First-principles data

At the DFT (r2SCAN) level, a Zn atom (bonded to 4 O; 3.08 Å from the defect) at an O vacancy holding one H (charge +1; as H on metal; the missing O was bonded to 1 Ga and 3 Zn; nearest metals Ga at 1.8 Å, Zn at 1.9 Å, Zn at 2.9 Å, Zn at 3.1 Å and Ga at 3.3 Å) in amorphous InGaZnO4 (cooled at 3 K/ps) (remark: such values missed their lab check; a learned potential made the glass; includes a lasting rearrangement of the glass) shows a ⁶⁷Zn NMR quadrupolar coupling parameter C_Q of -22.2 MHz and an asymmetry parameter of the nuclear quadrupole interaction of 0.63.

According to HSE06 on r²SCAN geometries, a Zn atom (neighbours O at 1.88, 1.88 and 1.94 Å; nearest metal Zn at 2.78 Å; 2.52 Å from the defect) at an O vacancy (charge +2; the missing O was bonded to 4 Zn; nearest metals Zn at 2.1 Å, Zn at 2.5 Å, Zn at 2.6 Å, Zn at 2.7 Å and Zn at 3.7 Å) in amorphous In-Zn mixed oxide with a molar In-to-Zn ratio of 1:5 (remark: such values missed their lab check; a learned potential made the glass; includes a lasting rearrangement of the glass) has a ⁶⁷Zn NMR quadrupolar coupling parameter C_Q of 43.9 MHz and an asymmetry parameter of the nuclear quadrupole interaction of 0.41.

At the DFT (r2SCAN) level, a Zn atom (bonded to 4 O; to 5 O without the defect; 2.43 Å from the defect) at an O vacancy holding one H (charge +1; as H on metal; the missing O was bonded to 3 In and 1 Zn; nearest metals In at 2.1 Å, In at 2.3 Å, Zn at 2.4 Å, In at 2.7 Å and Zn at 3.1 Å) in a-InGaZnO (In:Ga:Zn = 4:2:3) (remark: such values missed their lab check; a learned potential made the glass) shows a ⁶⁷Zn NMR quadrupolar coupling parameter C_Q of 38.6 MHz and an asymmetry parameter of the nuclear quadrupole interaction of 0.77.

At the LAK on r²SCAN geometries level, a Zn atom (bonded to 4 O; 3.35 Å from the defect) at an O vacancy holding one H (charge +1; as H on metal; the missing O was bonded to 3 Ga; nearest metals Ga at 1.7 Å, Ga at 1.9 Å, Ga at 2.0 Å, Zn at 3.5 Å and Zn at 3.5 Å) in amorphous In-Ga-Zn oxide (In:Ga:Zn = 1:3:2) (remark: such values missed their lab check; a learned potential made the glass) shows a ⁶⁷Zn NMR quadrupolar coupling parameter C_Q of 18.7 MHz.

According to LAK on r²SCAN geometries, a Zn atom (bonded to 4 O; 3.76 Å from the defect) at an O vacancy holding one H (charge +1; as H on metal; the missing O was bonded to 2 Ga and 1 Zn; nearest metals Ga at 1.8 Å, Zn at 1.9 Å, Zn at 2.5 Å, Ga at 3.2 Å and Zn at 3.6 Å) in amorphous Ga-Zn mixed oxide with a molar Ga-to-Zn ratio of 1:2 (remark: such values missed their lab check; a learned potential made the glass; includes a lasting rearrangement of the glass) has a ⁶⁷Zn NMR quadrupolar coupling parameter C_Q of 34.5 MHz.

According to LAK on r²SCAN geometries, a Zn atom (bonded to 4 O; 3.47 Å from the defect) at interstitial H (charge -1; as a hydroxyl; nearest metals Zn at 2.3 Å, Zn at 2.4 Å, In at 2.7 Å, In at 2.7 Å and In at 3.1 Å) in a-InGaZnO (In:Ga:Zn = 5:1:6) (remark: such values missed their lab check; a learned potential made the glass; metals trap two of the electrons, and in HSE06 such forms are almost never as stable as charge +1; includes a lasting rearrangement of the glass) has a ⁶⁷Zn NMR quadrupolar coupling parameter C_Q of 19.9 MHz.

According to LAK on r²SCAN geometries, a Zn atom (bonded to 4 O; 2.66 Å from the defect) at interstitial H (charge +1; as a hydroxyl; nearest metals Zn at 2.3 Å, Zn at 2.4 Å, Zn at 2.5 Å, Zn at 2.6 Å and Zn at 2.7 Å) in amorphous In-Zn mixed oxide with a molar In-to-Zn ratio of 1:3 (remark: such values missed their lab check; a learned potential made the glass) has a ⁶⁷Zn NMR quadrupolar coupling parameter C_Q of 20.8 MHz.

According to HSE06 on r²SCAN geometries, a Zn atom (bonded to 5 O; 3.68 Å from the defect) at an O vacancy (charge +2; the missing O was bonded to 1 In, 1 Ga and 2 Zn; nearest metals Zn at 2.1 Å, Zn at 2.2 Å, In at 2.4 Å, Ga at 2.5 Å and In at 3.0 Å) in a-InGaZnO (In:Ga:Zn = 2:1:3) (remark: such values missed their lab check; a learned potential made the glass) has a ⁶⁷Zn NMR quadrupolar coupling parameter C_Q of 14.3 MHz.